Calculated properties

Calculations on ScOBr (scandium oxybromide) (Cmcm) with r2SCAN+rVV10 yield a magnetization M of 0.0 μB/atom.

Calculations on LiLaO(OH)2 (Fmmm) with HSE06 yield a magnetization M of 0.0 μB/atom.

Calculations on Tl4BSe3Br (R3m) with r²SCAN yield a magnetization M of 0.0 μB/atom.

Calculations on BaMgSbAs (P4/nmm) with r²SCAN yield a magnetization M of 0.0 μB/atom.

Calculations on Sr7Cl2F12 (P-6) with r²SCAN yield a magnetization M of 0.0 μB/atom.

With r²SCAN, we obtain for CaLaAlO4 (I4mm) a magnetization M of 0.0 μB/atom.

Calculations on TeOF2 (Cmcm) with r²SCAN yield a magnetization M of 0.0 μB/atom.

Calculations on Sc2IrIn (P4/mmm) with r²SCAN yield a magnetization M of 0.0 μB/atom.

Calculations on Ti2Pd3Pt3 (P6_3/mmc) with PBEsol yield a magnetization M of 0.0 μB/atom.

Calculations on TlSbS2 (P2/c) with r2SCAN+rVV10 yield a magnetization M of 0.0 μB/atom.

With rev-vdW-DF2, we obtain for LuCl3 (lutetium(III) chloride) (P6_3/mmc) a magnetization M of 0.0 μB/atom.

Calculations on SrSb2O6 (R32) with HSE06 yield a magnetization M of 0.0 μB/atom.

Calculations on Hf2TcIr (P4/mmm) with r²SCAN yield a magnetization M of 0.0 μB/atom.

With r²SCAN, we obtain for PdAl (P2_13) a magnetization M of 0.0 μB/atom.

With PBE, we obtain for YbZr3Cu2 (P4/mmm) a magnetization M of 0.0 μB/atom.

Calculations on Tl4SnSe3 (I4/mcm) with r2SCAN+rVV10 yield a magnetization M of 0.0 μB/atom.

With r²SCAN, we obtain for Ta5Mo2Re (P4mm) a magnetization M of 0.0 μB/atom.

With PBEsol, we obtain for Ge3N4 (germanium(IV) nitride) (I-43d) a magnetization M of 0.0 μB/atom.

Calculations on SrBiCl (P4/nmm) with r2SCAN+rVV10 yield a magnetization M of 0.0 μB/atom.

Calculations on YRh6As4 (P-6m2) with r²SCAN yield a magnetization M of 0.0 μB/atom.

Calculations on RbIO3 (rubidium iodate) (Cmc2_1) with r²SCAN yield a magnetization M of 0.0 μB/atom.

Calculations on AgHgTaSe4 (I-4) with HSE06 yield a magnetization M of 0.0 μB/atom.

Calculations on InNbCl6 (P312) with r2SCAN+rVV10 yield a magnetization M of 0.0 μB/atom.

With r²SCAN, we obtain for Ca3Ga4Ge (I4/mcm) a magnetization M of 0.0 μB/atom.